Q: What does MACE-MPA-0 (machine-learned potential) give for the (100) surface of gadolinium telluride (GdTe2) (P4/nmm, No. 129) (4.4 Å film)?
A: The surface energy per unit area is 0.4 J m-2.

Task: estimate the DFT-PBEsol result for In_Zn in Sc-Pd-Zn compound ScPd2Zn3 (P6/mmm, No. 191) (1 in 18).
Answer: mean density of states in a window of roughly ±0.4 eV centred on E_F 0.545 states/eV per atom

Q: What does r2SCAN+rVV10 give for S_O (site 2 of 2) in copper gallium oxide (CuGaO2) (Pna21, No. 33) (1 in 16) (remark: doubtful: it includes the strain energy of another functional's geometry)?
A: The substitution energy E_sub is 1.7 eV.

Task: estimate the DFT (r2SCAN) result for the (11-20) surface of InGaPSb (P3m1) (4.2 Å film) (remark: doubtful: it includes the strain energy of another functional's geometry).
Answer: surface energy per unit area 0.3 J m-2

Q: What does DFT (r2SCAN) give for the (100) surface of lanthanum nickel germanide (LaNiGe) (P4/nmm, No. 129) (6.3 Å film)?
A: The mean density of states in a window of roughly ±0.2 eV centred on E_F is 1.002 states/eV per atom.

Task: estimate the SG4 result for As3Bi5Te6 (Pm, No. 6).
Answer: mixing energy relative to Bi4Te3 and As4Te3 in the R-3m structure 43.90 meV atom⁻¹

Q: What does GAM give for Mg_Li in sodium lithium rhodium hydride (Na2LiRhH6) (Fm-3m, No. 225) (1 in 4) (remark: doubtful)?
A: The total spin moment per cell is 0.481 μB and the maximum site-projected spin moment is 0.072 μB.

Task: estimate the PET-OMat-S (machine-learned potential) result for Al_Pd in Nb2PdS4Se2 (C2/m, No. 12) (1 in 5) (remark: doubtful: it includes the strain energy of another functional's geometry).
Answer: substitution energy E_sub -0.5 eV

Q: What does DFT (LDA) give for RbCrC2O6 (R-3)?
A: The computed widest band gap in the vicinity of the Fermi level is 1.706 eV and the computed E_LUMO − E_HOMO is 1.706 eV.

Task: estimate the DFT (r2SCAN) result for Cr_Nb (site 2 of 2) in niobium carbide (Nb2C) (Pnma, No. 62) (1 in 16).
Answer: mean density of states in a window of roughly ±0.4 eV centred on E_F 0.392 states/eV per atom

Task: estimate the PBEsol+DMFT result for the Rh-Pt compound Rh7Pt2 (P-31m, No. 162).
Answer: largest long-lived d-shell local moment in the paramagnetic state 0.160 μB, maximum instantaneous local moment of a d shell 1.318 μB and quasiparticle mass enhancement factor m*/m_b 1.205

Task: estimate the DFT-PBEsol result for the (11-20) surface of AsS2Y3 (P-3m1, No. 164) (3.9 Å film).
Answer: work function 2.9 eV

Q: What does DFT (r2SCAN) give for ordered Hf0.875Zr0.125Si (Cm, No. 8)?
A: The mean interatomic distance between hafnium and its 7 nearest neighbouring atoms is 2.749 Å and the mean interatomic distance between zirconium and its 7 nearest neighbouring atoms is 2.758 Å.

Q: What does HISS give for the (110) surface of Fe-Ir-Al compound Fe4IrAl5 (P4/mmm, No. 123) (4.1 Å film) (remark: doubtful)?
A: The work function is 4.6 eV.

Task: estimate the r2SCAN+D4 result for a two-dimensional crystal of ordered GaTe0.25Se0.25S0.5 (remark: doubtful).
Answer: ionization potential (IP) 5.5 eV

Task: estimate the hybrid DFT (HSE06) result for Cu3SSe3V (R3m, No. 160).
Answer: B_0 35 GPa

Q: What does optB88-vdW give for Mo substituting for Ta in Ta2Si (I4/mcm) (1 in 16)?
A: The mean density of states in a window of roughly ±0.4 eV centred on E_F is 0.624 states/eV per atom.

Q: What does SevenNet-0 (machine-learned potential) give for the (010) surface of Ba-Cu-Sn compound BaCuSn (C2/m, No. 12) (8.7 Å film)?
A: The surface energy per unit area is 0.6 J m-2.

Q: What does DFT (r2SCAN) give for the (010) surface of BaGaSnSb3 (P21/m) (9.0 Å film)?
A: The ionization potential (IP) is 4.0 eV.

Q: What does DFT-PBEsol give for the (101) surface of Hf-Mo-Pd compound Hf4MoPd (P4/mmm, No. 123) (9.4 Å film)?
A: The surface energy per unit area is 2.3 J m-2.

Task: estimate the DFT (LDA) result for Sb_Zn (site 1 of 2) in tin zinc oxide (Sn3ZnO4) (Amm2, No. 38) (1 in 4) (remark: doubtful: it includes the strain energy of another functional's geometry).
Answer: substitution energy E_sub 0.6 eV

Q: What does HSE06+D3 give for a two-dimensional crystal of Hf3S3Se2Te (R3, No. 146) (2 layers)?
A: The computed direct gap E_g,dir is 2.026 eV.

Q: What does DFT (r2SCAN) give for the (10-11) surface of lanthanum silver telluride (LaAg8Te6) (R-3, No. 148) (12.6 Å film)?
A: The work function is 5.4 eV.

Q: What does DFT (r2SCAN) give for a neutral Sb vacancy in K2NaSbO4 (I-4) (32-atom cell)?
A: The total spin moment per cell is 5 μB and the maximum site-projected spin moment is 1.198 μB.